Simulation summary

Q: What does DLPNO-CCSD(T)/CBS//B3LYP-D4 plus ωB97M-V/SMD solvation give for Si(SiH3)3-H + HF (Si-H cleavage in water, Si cluster model) (adduct-free direct pathway, 1 M etchant, 3 added explicit waters) (remark: this method missed its lab check; the change with temperature is unreliable)?
A: The log₁₀(k_TST/s⁻¹) per bond (80 °C, [etchant] = 1 M) is -7.0.

Task: estimate the B2GP-PLYP-D3(BJ)//ωB97X-D3(BJ) result for gas-phase negative ion formation via e⁻ + TiOF → TiF + O⁻ (remark: not checked against measurements).
Answer: 0 K thermochemical limit for the reaction 5.57 eV

Task: estimate the DD-PBE0 result for amorphous indium tungsten oxide (In:W = 14:1 in atomic ratio) with interstitial hydrogen (EF at CBM, ½H2 as reference state, 156-atom structure no. 1) (remark: a learned potential made the glass; the activation energy is too high, to judge by measurements).
Answer: E_f + Em (lowest formation energy, long-range migration barrier), q = +1 0.25 eV

Q: What does LAK + Landauer transport give for a C11b MoSi2 bicrystal with Ni-for-Mo substitution at its (112)[1-10] symmetric tilt boundary (solute concentration per unit boundary area: 2.44 nm⁻²) (remark: the same calculation in r2SCAN missed its lab check on pure metals' clean boundaries; may not be converged; sensitive to the cell, as the crystal has few channels)?
A: The ΔγGB (specific resistance change from the clean GB) is 23.1 fΩ m², the specific resistance is 39.5 fΩ m², the R̄ is 82.1 % and the Landauer conductance per unit area is 0.02081 ×10¹⁵ S/m².

Q: What does HSE06 on HSE06+D3(BJ) geometries give for an O atom (bonded to 3 Al at 1.79 to 1.83 Å; 3.0 Å from the defect's centre; 2.3 Å into the amorphous Al2O3 from the interface) at an O dangling bond (backed by one Al) (charge +1; 0.2 Å into the amorphous Al2O3 from the interface) in a stack of amorphous Al2O3 on monolayer MoS2 (remark: one small model of the interface; atoms move off their sites)?
A: The oxygen partial atomic charge (IAO scheme, ground state) is -0.91 e.

Q: What does RPBE give for the (111) twin grain boundary in MnP-structure NiSi (remark: not checked against measurements)?
A: The excess energy of the grain boundary per unit area is 0.652 J/m^2.

Task: estimate the r2SCAN+rVV10 result for antipolar orthorhombic (Pbca) HfO2 with Sn on 6.25% of the cation sites (stress-free, one quasi-random Hf30Sn2O64 cell).
Answer: volume/cation 32.86 Å^3

Task: estimate the transition-state theory with Eckart tunneling on r2SCAN-D4//ωB97X-D3(BJ) result for the gas-phase oxidative addition PtCl2(CO)2 + HI → PtHCl2I(CO)2 (remark: the same calculation in ωB97M-V missed its lab check on rates; may be far slower at low pressure).
Answer: log₁₀[k∞(100 °C)/(cm³ molec⁻¹ s⁻¹)] -29.8, log₁₀[k∞(200 °C)/(cm³ molec⁻¹ s⁻¹)] -26.3, log₁₀[k∞(300 °C)/(cm³ molec⁻¹ s⁻¹)] -24.0 and log₁₀[k∞(400 °C)/(cm³ molec⁻¹ s⁻¹)] -22.3

Task: estimate the PBE0-D3(BJ)//ωB97X-D3(BJ) result for the gas-phase dissociative ionization e⁻ + Rh(acac)(chd) → Rh(acac)⁺ + chd + 2 e⁻ (acac: acetylacetonato, chd: 1,3-cyclohexadiene) (remark: not checked against measurements).
Answer: 0 K thermochemical limit for the reaction 10.02 eV

Q: What does DFT-HSE06 give for the vacancy-magnesium pair (V_C–Mg_Si) in 4H-carborundum (on the hexagonal site of C and the quasi-cubic site of Si, magnetic moment 1 μB at charge -1 and 0 μB at charge -2, metastable configuration at charge -1)?
A: The mass-weighted lattice relaxation ΔQ between the -1 and -2 charge states is 1.27 amu^½ Å and the maximum displacement of any atom between the q = -1 and q = -2 geometries is 0.13 Å.

Task: estimate the LAK on r2SCAN geometries result for In-site-doped InAs (F-43m) with 5.6×10²⁰ B atoms per cm³ (3.12% of that sublattice) (ordered neutral dopants, r2SCAN+rVV10 lattice parameters of the pristine host, spin-orbit coupling neglected) (remark: not checked against measurements).
Answer: electron–dopant scattering potential (rms matrix element × cell volume) for states 0.90 Å⁻¹ apart and 1.27 eV from the band edge 260 eV Å³

Task: estimate the DFT-PBEsol result for perovskite BaTiO3 with 1 Y for Ti and 1 Nb for Ti in 8 formula units (lowest arrangement found, stress-free, space group Cm, pseudocubic axes a ≤ b ≤ c) (remark: the same calculation in r2SCAN+rVV10 missed its lab check; the cell is polar, so this may be a frozen ferroelectric's response).
Answer: frequency of the soft mode polarized along a 130 cm-1, soft-mode frequency (E ∥ b) 130 cm-1, soft-mode frequency ωs in the c direction 134 cm-1, ratio of the soft-mode dielectric strength to the ionic permittivity along a 0.18, Δε_soft/ε_ion along b 0.18 and ratio of the soft-mode dielectric strength to the ionic permittivity along c 0.15

Task: estimate the rev-vdW-DF2//r2SCAN+rVV10 result for the reaction 1/2 H2(g) → H(surface) on initially bare Rh(111), after adsorbing 16.1 H per nm² (0.75 nm² cell) (remark: r2SCAN+rVV10 missed its lab check; r2SCAN+rVV10's magnetism here may be an artefact).
Answer: avg. reaction energy, zero to current coverage -0.48 eV and ΔEr averaged over the coverage interval starting at 12.1 nm⁻² and ending at this coverage -0.42 eV

Task: estimate the LAK on r2SCAN geometries result for an O atom (neighbours Ga at 1.81 Å (which has 4 O), Zn at 1.88 Å (4 O), In at 2.10 Å (5 O); 3.72 Å from the defect) at an O vacancy holding one H (charge -1; as H on metal; the missing O was bonded to 2 In and 1 Zn; nearest metals Zn at 1.4 Å, Ga at 1.5 Å, In at 2.4 Å, Zn at 2.9 Å and Zn at 3.5 Å) in amorphous InGaZnO4 (cooled at 3 K/ps) (remark: such values missed their lab check; a learned potential made the glass; metals trap two of the electrons, and in HSE06 such forms are almost never as stable as charge +1).
Answer: ¹⁷O QCC (C_Q) 5.20 MHz and quadrupolar asymmetry 0.39

Q: What does r2SCAN+rVV10 give for interstitial Al in 2H-MoTe2 (P63/mmc)?
A: The Al–Te nearest-neighbour bond length for charge +1 is 2.77 Å.

Task: estimate the rev-vdW-DF2 result for TiH(NH)F* dissociation into TiHF* and NH* on the N/Ti-terminated TiN(100) surface (remark: the saddle has no imaginary mode on a rigid slab).
Answer: r(Ti···N) of the scissile bond in the transition structure 4.14 Å, q_ads(TS), net Bader charge -0.61 e and zero-point energy correction to the forward activation energy -0.02 eV

Q: What does PBEsol + Boltzmann transport with a constant mean free path give for body-centered cubic elemental tantalum (geometry optimized at the r²SCAN level) (remark: the same calculation in r2SCAN missed its lab check)?
A: The ordinary low-field Hall coefficient RH at 295 K (negative for electrons) is 0.932 ×10⁻¹⁰ m³/C.

Task: estimate the r2SCAN+rVV10 result for wurtzite Al0.67Sc0.33N with Mg on 4.17% of the cation sites and Ti on 4.17% of the cation sites (stress-free, one quasi-random Al28Sc16Ti2Mg2N48 cell).
Answer: effective coordination number (ECN) of Mg 4.0, d_mean(Mg), bond length 2.059 Å, effective coordination number (ECN) of N 3.8 and d_mean(N), bond length 1.954 Å

Task: estimate the HSE06 (relaxed in HSE06) result for Cl on O's site in amorphous In-Ga-Zn oxide (In:Ga:Zn = 4:2:3) (at an O site originally bonded to Zn at 2.08 Å, In at 2.11 Å, In at 2.18 Å, In at 2.21 Å) (remark: a learned potential made the glass; not checked against measurements; one site in one model).
Answer: Ec − ε(+1/−1) -0.85 eV

Task: estimate the DFT-r2SCAN result for wurtzite AlN with Ca on 8.33% of the cation sites and Si on 8.33% of the cation sites ((0001) film at +2% biaxial strain, one quasi-random Al40Ca4Si4N48 cell, single domain) (remark: the same calculation in r2SCAN+rVV10 missed its lab check).
Answer: clamped-film piezoelectric coefficient d33,f along the film normal 6.54 pm/V

Q: What does harmonic transition-state theory on optB88-vdW//rev-vdW-DF2 give for the reaction Ti(N(CH3)2)2* → Ti(N(CH3)2)* + N(CH3)2* on Al-terminated Al3Ti(110) (remark: the same calculation in rev-vdW-DF2 missed its lab check on barriers)?
A: The log10 of the forward rate constant in s⁻¹ at 200 °C is 1.8, the log10 of the forward rate constant in s⁻¹ at 300 °C is 3.7 and the log10 of the forward rate constant in s⁻¹ at 400 °C is 5.0.

Task: estimate the DFT-HSE06 result for F on O's site in amorphous In-Ga-Zn oxide (In:Ga:Zn = 2:1:3) (at an O site originally bonded to In at 2.15 Å, In at 2.18 Å, In at 2.22 Å, In at 2.28 Å, Fermi level at the conduction band minimum, against ½F2 and ½O2) (remark: a learned potential made the glass; not checked against measurements; one site in one model; includes a lasting rearrangement of the glass).
Answer: formation energy in charge state -1 1.02 eV

Task: estimate the RPBE//rev-vdW-DF2 result for scission of SiI3* into SiI2* and I* on the (100) face of the δ phase of Ni2Si terminated by Ni (axes b < a < c) (remark: no saddle was found on the path).
Answer: maximum energy along the proposed reaction path, relative to the adsorbed reactant 0.00 eV

Q: What does ωB97M-V//ωB97X-D3(BJ) give for the gas-phase dissociation HfMeF2 → HfMeF + F (remark: not checked against measurements; the spin-orbit correction may lower a closed shell slightly too much)?
A: The bond strength (BDE, 0 K) is 6.74 eV.